With r2SCAN+rVV10, we obtain for Li24(PO3)(PO4)7 (space group Cm, #8) a formation energy of -2.6 eV atom⁻¹.
With DFT-r2SCAN, we obtain for ZnICl (space group Cmc21) a formation energy of -1.0 eV atom⁻¹.
Calculations on SrRe2P2 (space group I4/mmm, #139) with DFT-r2SCAN yield a formation energy of -0.6 eV atom⁻¹.
With r2SCAN+rVV10, we obtain for LiTlC4 (space group Immm, #71) a formation energy of 0.0 eV atom⁻¹.
With r2SCAN+rVV10, we obtain for CsNaB2Se6 (space group P1, #1) a formation energy of -0.6 eV atom⁻¹.
Calculations on HoTl4In5 (space group Cmmm, #65) with DFT-r2SCAN yield a formation energy of -0.2 eV atom⁻¹.
Calculations on blue gold (AuIn2) with DFT-r2SCAN yield a formation energy of -0.3 eV atom⁻¹. Experimentally, it has a formation enthalpy of -18 kcal/mol (298.15 K).
Calculations on Tl5BiO4 (space group C2/m, #12) with optB86b-vdW yield a formation energy of -0.8 eV atom⁻¹.
With DFT-r2SCAN, we obtain for CaCd2N2 (space group P-3m1, #164) a formation energy of -0.2 eV atom⁻¹.
Calculations on RhPdAl2 (space group Fm-3m, #225) with DFT-r2SCAN yield a formation energy of -1.0 eV atom⁻¹.
With DFT-HSE06, we obtain for Pb3Zr2TiO9 (space group P3m1, #156) a formation energy of -2.5 eV atom⁻¹.
With DFT-r2SCAN, we obtain for SrMg2F6 (space group P-31m, #162) a formation energy of -3.9 eV atom⁻¹.
With DFT-r2SCAN, we obtain for Nb3B2S2 (space group P-6m2, #187) a formation energy of -0.9 eV atom⁻¹.
Calculations on Ba2N (space group R-3m, #166) with DFT-PBEsol yield a formation energy of -0.5 eV atom⁻¹.
With DFT-HSE06, we obtain for Ag4SeS (space group Amm2, #38) a formation energy of -0.2 eV atom⁻¹.
With DFT-r2SCAN, we obtain for Zr2N (space group P4_2/mnm, #136) a formation energy of -1.4 eV atom⁻¹.